Calculated properties

Task: estimate the DFT-PBEsol result for monoclinic In2Al3GaP6 (space group Cm).
Answer: harmonic average of the effective mass of holes over crystal directions 0.297 m0 and mixing energy relative to InGa2P3 and InAl2P3 in the C2/m structure -3.319 meV atom⁻¹

Q: What does DFT-PBEsol give for hexagonal HfAuIn (space group P-6m2) (remark: without LO-TO splitting)?
A: The highest Γ-point phonon frequency is 191 1/cm.

Q: What does SevenNet-l3i5 (machine-learned potential) give for tetragonal TiNbAu8 (space group P4/m)?
A: The Voigt–Reuss–Hill shear modulus is 17.35 GPa, the Young's modulus (Voigt–Reuss–Hill average) is 50.10 GPa, the maximum phonon frequency at Γ (simulation cell) is 170.0 1/cm, the mixing energy relative to TiAu4 and NbAu4 in the I4/m structure is 0.035 meV atom⁻¹, the Poisson's ratio ν_H in the Hill approximation is 0.444 and the isotropic aggregate V_P is 3.260 km/s.

Task: estimate the HSE06@PBE result for a 2D form of BiSbSe3.
Answer: E_vac − E_VBM 5.95 eV

Task: estimate the DFT-r2SCAN result for cubic TiRhAs (space group F-43m).
Answer: bulk modulus 171 GPa

Task: estimate the SCAN+rVV10 result for Zn_Cd (q = 0) (site 2 of 3) in monoclinic MgCd3Zn2O6 (space group Pm) (24-atom simulation cell, with respect to the elemental phases) (remark: doubtful: it includes the strain energy of another functional's geometry).
Answer: formation energy -0.98 eV

Task: estimate the DFT-r2SCAN result for Mo_Nb (q = 0) (next to 7 Mo, 6 Nb and 1 Pt) in monoclinic Nb6Mo5Pt (space group C2/m) (24-atom simulation cell, with respect to the elemental phases).
Answer: formation energy 0.46 eV

Experiment gives Cd0.8Zn0.2Te (alloy, F-43m) an optical gap of 1.57 eV (300 K, transmission cut-on energy, optical transmission).
Q: What does DFT-PBEsol give for a neutral Cd vacancy (site 2 of 2) in Cd4ZnTe5 (space group I-4m2) (30-atom cell) (remark: doubtful: the moment doesn't fit the electron count, so bands are partly filled on this k-mesh)?
A: The computed max. energy gap near E_F is 0.701 eV and the computed energy gap between occupied and unoccupied states is 0.000 eV.

Q: What does DFT (LDA) give for the (110) surface plane of tetragonal La5AgZn4 (space group P4/mmm) (film thickness 10.5 Å) (remark: doubtful: the cells may differ in a second way, such as a distortion that only some of them made, so their differences needn't come from the stated change)?
A: The D(E) averaged from about 0.2 eV below to about 0.2 eV above E_F is 0.952 states/eV per atom.

Task: estimate the vdW-DF2 result for Pt_Hf (q = 0) (site 1 of 2) in a sheet of Hf3PtS8 (supercell of 36 atoms).
Answer: E_vac − E_VBM 6.53 eV

Q: What does DFT-PBEsol give for the (110) surface of MoMnIrSi (space group F-43m) (4.2 Å film) (remark: doubtful)?
A: The D(E) averaged from about 0.2 eV below to about 0.2 eV above E_F is 0.726 states/eV per atom, the near-E_F spin polarization is 5.01 % and the maximum local spin moment is 3.056 μ_B.

Task: estimate the DFT-HSE06 result for V_Ga (q = 0) (site 5 of 5) in monoclinic Ga5AlAs2Sb4 (space group Cm) (36-atom simulation cell, with respect to the elemental phases) (remark: doubtful: it includes the strain energy of another functional's geometry).
Answer: formation energy 2.73 eV

Task: estimate the DFT-PBEsol result for the (100) surface plane of tetragonal MgZn2SSe2 (space group I-4m2) (film thickness 6.0 Å).
Answer: computed energy gap 2.11 eV

Q: What does HISS give for tetragonal Sr4Zn4BiAs3F4 (space group I4mm)?
A: The computed energy gap is 1.44 eV.

Task: estimate the DFT-HSE06 result for Ta_Nb (q = 0) (site 2 of 7) in orthorhombic TaNb15 (space group Cmmm) (supercell of 32 atoms).
Answer: D(E) averaged from about 0.4 eV below to about 0.4 eV above E_F 1.209 states/eV per atom

Q: What does DFT-r2SCAN give for tetragonal LaZrPd2 (space group P4/mmm)?
A: The D(E) averaged from about 0.2 eV below to about 0.2 eV above E_F is 0.825 states/eV per atom and the mean Fermi speed is 4.240 10⁵ m/s.